Computed values

Formula	Symmetry	Case	Functional	Result
Sr2PH	P3m1	(11-20) surface, 4.4 Å film	DFT-PBEsol	calculated bandgap energy 1.4 eV
chalcopyrite AgInS2	I-42d, tetragonal	Pb substitutional on Ag, on 1 of 8 sublattice sites	DFT-PBE	ΔE_sub 0.6 eV
MoSeTe	P-3m1, trigonal	2D sheet, 2-layer slab	PBE+D2	IP 4.1 eV
HfSSe	-	2D sheet	HSE03	IP 6.2 eV
indium aluminum gallium nitride (In4Al3GaN8)	Pm, monoclinic	-	SevenNet-0 (machine-learned potential)	G_H 70.96 GPa; Young's modulus (Voigt–Reuss–Hill average) 185.1 GPa; Γ-point frequency of the computational cell's topmost phonon branch 693.7 cm^-1; alloy formation enthalpy from the Pm parent compounds InGaN2 and InAlN2 -4.703 meV/atom
lithium gold phosphide (Li2AuP)	P63/mmc, hexagonal	-	revPBE	electronic DOS in a window of about ±0.4 eV centered on the Fermi energy 0.069 states/eV per atom
AlAs2Ga3Sb2	Fmm2, orthorhombic	-	DFT-PBE	formation enthalpy -0.2 eV/atom
hafnium nitride (Hf3N4)	I41/amd, tetragonal	Al substitutional on Hf (4-fold site), on 1 of 12 sublattice sites	DFT-PBEsol	net spin magnetization integrated over the cell 0.929 Bohr magnetons; highest spin magnetic moment among all atomic sites 0.061 Bohr magnetons
lanthanum copper germanide (LaCuGe)	P63/mmc, hexagonal	-	PET-OMat-S (machine-learned potential)	atomic volume 22 Å^3/atom
barium lanthanum zirconium oxide (BaLa2ZrO6)	P21/c, monoclinic	(001) slab, t_film = 9.0 Å	HSE06@PBE	calculated smallest direct gap 3.999 eV
Si2GeSn	P-6m2	Bi substituting for Sn, 1 in 8	DFT (LDA)	electronic DOS in a window of about ±0.4 eV centered on the Fermi energy 0.167 states/eV per atom
orthorhombic CaCl2	Pnnm, orthorhombic	S substitutional on Cl, with 25% sulfur	rSCAN	net spin magnetization integrated over the cell 1 Bohr magnetons; highest spin magnetic moment among all atomic sites 0.677 Bohr magnetons